According to DFT (PBEsol), HfTi3P4 (Pm-3m) has an electronic DOS in a window of about ±0.2 eV centered on the Fermi energy of 0.589 states/eV per atom.

At the HSE06 hybrid DFT level, Sn2Si2CGe3 (Amm2) (-1.5% uniaxial strain along [001]) (remark: doubtful: the k-mesh, or the interpolation on it, may be too coarse) shows an electronic DOS in a window of about ±0.2 eV centered on the Fermi energy of 0.071 states/eV per atom.

According to r²SCAN+rVV10, SrCaFe4Ge4 (Cmmm) has an electronic DOS in a window of about ±0.2 eV centered on the Fermi energy of 0.444 states/eV per atom, a spin polarisation in the vicinity of the Fermi level of 4.70 % and a maximum atom-resolved spin moment of 2.796 μ_B.

According to BEEF-vdW, Zr3CoNi2Zn3 (P-62m) has an electronic DOS in a window of about ±0.2 eV centered on the Fermi energy of 0.856 states/eV per atom, a spin polarisation in the vicinity of the Fermi level of -2.89 % and a maximum atom-resolved spin moment of 0.521 μ_B.

According to optB88-vdW, Au3InSnBi (R3) has an electronic DOS in a window of about ±0.2 eV centered on the Fermi energy of 0.412 states/eV per atom.

At the r²SCAN+D3(BJ)-ATM level, MgHfZn4 (P6/mmm) shows an electronic DOS in a window of about ±0.2 eV centered on the Fermi energy of 0.267 states/eV per atom.

At the GAM level, CaMgGe (P63/mmc) (remark: doubtful: it relaxed to a cell whose proportions differ from the given one's by over 8%) shows an electronic DOS in a window of about ±0.2 eV centered on the Fermi energy of 0.369 states/eV per atom.

At the SCAN level, HfN (P63/mmc) shows an electronic DOS in a window of about ±0.2 eV centered on the Fermi energy of 0.249 states/eV per atom and a mean magnitude of the group velocity on the Fermi surface of 5.419 10⁵ m/s.